Calculations on NaAlSe2 (C2/c) ((001) in-plane biaxial strain of +1.6%) with HISS yield a calculated E_gap of 4.07 eV.
With DFT (PBEsol), we obtain for BeZnTe2 (Pmn21) a bulk modulus B0 of 55 GPa.
Calculations on La2Sn2Te (R-3m) with r2SCAN meta-GGA yield a formation enthalpy of -1.10 eV/atom.
Calculations on HgZnTe2 (P3m1) with MS2 (remark: doubtful: it includes the strain energy of another functional's geometry) yield a formation enthalpy of -0.25 eV/atom.